Compound	Case	Method	Remark	Bare-surface work function Φ_0 [eV]
Al(111) (clean surface)	ordered monolayer of the phosphonic acid C8H19O3P (R-PO(OH)2 → RPO3H* + ½ H2, R = octyl), 4.84 molecules per nm², 1 per cell	optB88-vdW on rev-vdW-DF2 geometries	not checked against measurements; noisy by about 0.05 eV	4.26
bare Ir(111)	ordered monolayer of the alcohol C8H18O (R-OH → RO* + ½ H2, R = octyl), 4.49 molecules per nm², 2 per cell	optB88-vdW on rev-vdW-DF2 geometries	not checked against measurements; noisy by about 0.05 eV	5.77